Calculated properties

Compound	Space group	Case	Theory	Remark	Result	measured
ordered Ge0.4Si0.6	#12	Si-site P (P(Si)) (next to 4 Ge), 1 in every 18 substituted	LDA	doubtful	substitutional energy 0.34 eV	-
CuAuLi4Sb2	#160	(11-20) facet, 9.0 Å thick	GGA-PBEsol	doubtful: the gap is so narrow that the bands may be crossed or inverted	calculated minimum direct energy gap 0.138 eV	-
C	Fd-3m	(111) surface, 4.1 Å film, hydrogen-capped	HSE06@PBE	-	calculated E_gap 3.84 eV	bulk C (diamond, Fd-3m): band gap = 5.5 eV (298 K)
RhLaGe3	#107	(100) facet, 4.4 Å thick	LDA+SOC	-	work function Φ 4.42 eV	-
Ga3Se2S	Cm	sheet, 2 layers	PBE+D3(BJ)	-	avg. NN distance rNN 2.427 Å; thickness t measured between outermost atomic centres 12.79 Å; mean interlayer d-spacing 7.896 Å	-
Zr2HfCN2	#44	(010) facet, 4.6 Å thick	LDA	-	work function Φ 2.58 eV	-
ordered Na0.5Li0.5C	#44	-	r²SCAN	-	volume per atom 15.1 Å³/atom	-
BiBaO2Cl	#63	-	r²SCAN	-	formation enthalpy -2.24 eV/atom	-